DFT results

pair of bare Cu(111) and, as its reference, amorphous SiO2 with 4.1 OH/nm², initial uptake of tetrakis(dimethylamido)hafnium after the inhibitor 1,3-dimethylimidazol-2-ylidene (100 Pa; a full layer wherever it stays), precursor gas at 10 Pa / transition-state theory on r2SCAN+rVV10 (no better than guessing on published processes) (remark: this method missed its lab check on sticking probabilities; first steps on ideal surfaces, not a film's selectivity; one patch of a glass that a learned potential made; the slab has a lower form; this approach missed its lab check on selectivity; uptake on Cu(111) is rough; uptake on SiO2 is rough) / orders of magnitude by which uptake on Cu(111) is faster than on SiO2 at 150 °C: -22.4 / orders of magnitude by which uptake on Cu(111) is faster than on SiO2 at 250 °C: -18.3